Computed values

## CdMg5O6 (space group C2/m, #12), (10-1) facet, terminated by O over Mg5CdO4
DFT (r2SCAN) results
out-of-plane displacement of outer oxygen atoms (positive away from the slab centre): 0.00 Å

## Cu2ZnSn0.875Ge0.125S4 (space group I-4, #82), disordered solid solution
DFT (r2SCAN) results
cell volume per atom: 19.7 A^3/atom

## Al4CO4 (space group Cmc21), neutral O vacancy, site 4a at 0 0.44 0.7, O-rich
DFT (r2SCAN) results
defect formation enthalpy ΔH_f: 6.71 eV

## TaZnO3F (space group P-1, #2), lithium on the zinc site, at the defect's most favorable μ limit
r2SCAN with HSE06 band edges results
remark: further charges may be stable
defect formation energy at mid-gap: 0.52 eV

## Ir2Si (space group Pnma, #62), neutral silicon monovacancy, Si-rich chemical potentials
DFT (r2SCAN) results
defect formation enthalpy ΔH_f: 2.91 eV

## La21Mn8Sn7C12 (space group Fm-3m), (111) surface, ending in Mn over 3 C
DFT (r2SCAN) results
WF: 2.90 eV

## Cu2GeS3 (space group Imm2, #44), sulfur monovacancy, Wyckoff position 4d (0, 0.17, 0.26), growth conditions most favorable for the defect
r2SCAN with HSE06 band edges results
remark: further charges may be stable
defect formation energy at mid-gap: 1.10 eV

## TiSrO3 (space group Imma, #74), antisite titanium on the strontium sublattice
r2SCAN with HSE06 band edges results
remark: further charges may be stable; By its imaginary polar vibration the perfect crystal would distort at 0 K, and these numbers are for the undistorted form
unpaired-spin count for q = +2: 0.00
unpaired-spin count for q = +1: 1

## Cd2SeS (space group P3m1, #156), small electron polaron
r2SCAN+rVV10 results
remark: no self-trapped carrier was found
self-trapping energy: 0.00 eV

## K2HfF6 (space group Fm-3m), (111) surface, ending in KF3 over Hf, from the bulk band edges
hybrid DFT (HSE06) results
IP: 9.94 eV

## Y4GaCBi (space group Cmcm, #63), (110) facet, terminated by C over YBi
DFT (r2SCAN) results
WF: 3.03 eV

## MgCd3Se4 (space group P-43m), interstitial Cd
r2SCAN+rVV10 with HSE06 band edges results
remark: further charges may be stable
charge-state transition level (2+/+) referenced to the VBM: 1.94 eV
charge-state transition level (2+/+) under the CBM: 0.10 eV
charge-state transition level (+/0) referenced to the VBM: 2.01 eV
charge-state transition level (+/0) under the CBM: 0.02 eV

## SrZr0.125Sn0.875O3 (space group Pnma), random alloy
DFT (r2SCAN) results
ΔE_mix: -3.9 meV/atom
solid-solution interaction parameter W: -0.179 eV per shared site
ρ_calc: 6.25 g/cm³
departure of the cell volume from Vegard's law (positive if larger): 0.0 %

## In2O3 (space group Ia-3), Ge migration by the interstitial mechanism, bixbyite, charge +4
DFT (r2SCAN) results
remark: r2SCAN's barrier changed by -0.67 eV from the smaller supercell to the larger, so it may not be converged in the cell's size
3D migration energy barrier E_m: 1.12 eV

## hexagonal MgRbF3, chlorine on the fluorine site, Wyckoff site 6h, x = 0.52, y = 0.04, z = 0.25
r2SCAN with HSE06 band edges results
charge-state transition level (2+/+) referenced to the VBM: 0.30 eV
charge-state transition level (2+/+) under the CBM: 9.00 eV
charge-state transition level (+/0) referenced to the VBM: 1.54 eV
charge-state transition level (+/0) under the CBM: 7.76 eV

## GeSiSe3 (space group C2/m, #12)
hybrid DFT (HSE06) results
calculated E_g (monolayer): 1.90 eV